Simulation summary

1. α-quartz SiO2 (P3221), Ag on Si's site, charge 0, spin 1/2, about C2 symmetry, nucleus: O with 1 Si at 1.61 Å and 1 Ag at 1.89 Å, 2.83 Å from the atom with the most spin, mean of 2 alike: HSE06 (remark: HSE06, which gave the structure, may spread the hole too far) smallest-magnitude principal value of the ¹⁷O hyperfine tensor 6.99 MHz, intermediate-magnitude principal value of the ¹⁷O hyperfine tensor -19.3 MHz, largest-magnitude principal value of the ¹⁷O hyperfine tensor -26.6 MHz, core contribution to the ¹⁷O Fermi contact term -5.74 MHz